First-principles data

Ni2GeSb (space group Pmma) by r2SCAN meta-GGA -> E_form -0.23 eV/atom
Hf19C16As4 (space group P-3m1), (0001) surface plane by r2SCAN+rVV10 -> work function Φ 5.82 eV
NH4Cu3W2S8 (space group R3m) by HSE06+D3 -> computed lowest direct bandgap 2.55 eV, computed energy gap including spin-orbit interaction 2.42 eV, density ρ 3.54 g cm⁻³, energy above the lowest-energy combination of other phases 162 meV per atom
Nb-Co-Sn compound NbCoSn (space group F-43m), (110) surface plane, non-spin-polarized by r2SCAN meta-GGA -> γ_surf 2.29 J/m^2